Calculated properties

orthorhombic Nb5Al (Cmmm, orthorhombic), (0 1 0) surface plane, 13.6 Å film | HSE06 | calculated band gap: 0.00 eV
tetragonal PdNi4 (I4/m, tetragonal), (1 1 0) surface plane, 8.0 Å film | r2SCAN | calculated band gap: 0.00 eV
monoclinic VNiGe (P2_1/m, monoclinic), (0 1 0) surface plane, 4.0 Å film | HSEsol+SOC | calculated band gap: 0.00 eV
orthorhombic YScAg4 (Cmmm, orthorhombic), (1 0 0) surface plane, 10.2 Å film | r²SCAN+rVV10 | calculated band gap: 0.00 eV
tetragonal Mo5Ir4Ni (P4/mmm, tetragonal), (1 0 1) surface plane, 10.8 Å film | r2SCAN | calculated band gap: 0.00 eV
Ti2NAs (R3m), (11-20) surface, 4.7 Å film | r²SCAN+D3(BJ) (remark: doubtful: the gap is so narrow that the bands may be crossed or inverted) | calculated band gap: 0.03 eV
RuRh3, (100)-oriented slab, about 8 Å thick | r2SCAN | calculated band gap: 0.00 eV
RuFe2Al3 (P4/mmm) | HISS | calculated band gap: 0.00 eV
Cs2TeI4 (I4/mmm), (101) surface, 12.9 Å film | HSE06 | calculated band gap: 2.55 eV
orthorhombic BeHgZnTe3 (Imm2, orthorhombic), (0 1 0) surface plane, 8.5 Å film | MS1 | calculated band gap: 1.35 eV
monoclinic Zn3Hg3Se4Te2 (Cm, monoclinic) | HSE06 | calculated band gap: 0.63 eV
rhombohedral Rb5CuSb2 (R-3m, rhombohedral) | r2SCAN | calculated band gap: 1.12 eV
Fe6AlIn3Si6 (P1) | PBEsol (remark: doubtful: the gap is so narrow that the bands may be crossed or inverted) | calculated band gap: 0.11 eV
TaWMo2, (010)-oriented slab, about 9 Å thick (on the ordered crystal's own axes), with Ru for the outermost Mo | LDA | calculated band gap: 0.00 eV
monoclinic KGeF3 (P2_1/m, monoclinic), (0 1 0) surface plane, 11.2 Å film | HSE06 | calculated band gap: 5.43 eV
Hf6GaBi2 (P-62m) | HSE06 | calculated band gap: 0.00 eV
Sc4Au2CuGa (R-3m), (11-20) surface, 4.7 Å film | PBEsol | calculated band gap: 0.00 eV
monoclinic Ca3Al2Ge4 (C2/m, monoclinic), (0 1 0) surface plane, 4.1 Å film | HSE06 | calculated band gap: 0.00 eV
ilmenite-type ZnGeO3 (R-3, rhombohedral), (10-11) surface plane, 8.2 Å film | HSEsol | calculated band gap: 3.52 eV
tetragonal ordered Hf0.8Zr0.2C (I4/mmm, tetragonal), (1 1 0) surface plane, 9.2 Å film | r²SCAN+SOC | calculated band gap: 0.00 eV
hexagonal Au2Ga2Sb (P6_3/mmc, hexagonal), (0001) surface plane, 6.4 Å film | HSE06 | calculated band gap: 0.00 eV
monoclinic Zr3C2O (C2/m, monoclinic) | HSE06 | calculated band gap: 0.00 eV
orthorhombic Nb2Mo3Si10 (Fmmm, orthorhombic), (0 0 1) surface plane, 11.4 Å film | HSE06 | calculated band gap: 0.00 eV
monoclinic Ag8Al3 (C2/m, monoclinic) | HSE06 | calculated band gap: 0.00 eV
La5NO2Se4 (C2/m) | HSE06 | calculated band gap: 2.26 eV
high tridymite (SiO2) | EV93 | calculated band gap: 5.43 eV [experiment: SiO2 (phase not stated): band gap = 9.0 eV (300 K)]
orthorhombic SrZnSb2 (Pnma, orthorhombic), (0 1 0) surface plane, 10.9 Å film | PBEsol | calculated band gap: 0.00 eV
cubic Cr4Ru8BeSn3 (Pm-3m, cubic) | LDA (remark: not the ground state) | calculated band gap: 0.00 eV
ZrSnPtSe5S (Cm) | HSE06 | calculated band gap: 1.31 eV
Ti5In4, (110)-oriented slab, about 7 Å thick, with Sn for the outermost In | PBEsol+DMFT | calculated band gap: 0.00 eV
orthorhombic Ca2Ti2S3O3 (Fmm2, orthorhombic) | PBEsol | calculated band gap: 0.44 eV
Mn3N2, (101)-oriented slab, about 11 Å thick, with Fe for the outermost Mn | PBEsol (remark: doubtful) | calculated band gap: 0.00 eV